First-principles data

| Compound | Space group | System | Functional | Result |
|---|---|---|---|---|
| Ca3Al8ZrO16 | Cm | spin-paired calculation | r²SCAN | heat of formation -3.20 eV per atom |
| C15 LaMg2 | Fd-3m | - | r²SCAN | net magnetization 0.00 μB per atom |
| ZrSnS3 | Pnma | - | r2SCAN+rVV10 | bulk elastic modulus 33 GPa |
| Ta8Fe | I4/mmm | - | r²SCAN | modulus of rigidity 51 GPa; tensile modulus 142 GPa |
| molybdenum triboride (MoB3) | R-3m | (20-25) facet | GGA-PBEsol | surface formation energy 3.33 J m-2 |
| Sc3ZrN4 | Cmmm | - | GGA-PBEsol | crystal density 5.19 g/cm^3; ΔE vs. competing phases -1 meV atom⁻¹; D(E_F) 0.15 per eV per atom |
| Nd2S3 | Pnma | - | the free ion's multiplets | theoretical free-ion effective moment per f ion at 300 K 3.7 μ_B |
| CaIrCu | Imma | - | r²SCAN | average energy of a set of vacancies 1.28 eV |
| LiZr8Nb7C16 | P-1 | - | r²SCAN | modulus of rigidity 185 GPa; tensile modulus 447 GPa |
| MnAl2Si | P4_2/mnm | - | r²SCAN | volume 15.1 A^3/atom |
| NaGaTe2 | I4/mcm | - | r2SCAN+rVV10 | electron DOS mass 0.22 m_0; density of states effective mass of holes m_dh 1.47 m_0; minimum energy separation to the next conduction band for states near the CBM 2.78 eV; effective electron mass m_n* in the direction of lowest mass 0.21 m_0; largest principal value of the conduction-band effective mass tensor 0.24 m_0; abs(E_c↑ − E_c↓) 0.00 eV |
| Zn2SiO5 | Imm2 | neutral Si vacancy | r²SCAN | M_tot(with vacancy) − M_tot(pristine) 0.00 μ_B |